{"formula": "Ni₂Al₃", "sg": "P-3m1, #164", "case": "vacancy-assisted lanthanum migration, on the Ni sublattice, in a pair with one Ni vacancy", "xc": "DFT (r2SCAN)", "remark": "in the lowest pair an atom of Al has filled the Ni vacancy and left its own site empty", "La magnetic moment in the lowest-energy configuration [μB]": 0, "ground-state relaxation volume [Å³]": 18.1, "closest La-Al contact in the lowest-energy structure [angstrom]": 2.96, "closest La-Ni contact in the lowest-energy structure [angstrom]": 3.08}